1. m-HfO2, C-In pair (C_{O}–In_{Hf}), charge state +3, at the O site coordinated by 3 Hf at 2.04–2.14 Å: DFT (r2SCAN) (remark: such values missed their lab check) initial-state O 1s BE shift vs. pristine bulk (one atom, 2.1 Å from defect center) 2.12 eV, initial-state O 1s BE shift vs. pristine bulk (one atom, 2.2 Å from defect center) 1.66 eV, initial-state O 1s BE shift vs. pristine bulk (one atom, 2.3 Å from defect center) 0.29 eV, initial-state O 1s BE shift vs. pristine bulk (one atom, 2.4 Å from defect center) 1.67 eV, initial-state O 1s BE shift vs. pristine bulk (one atom, 2.5 Å from defect center) 0.52 eV, initial-state O 1s BE shift vs. pristine bulk (one atom, 2.8 Å from defect center) 1.50 eV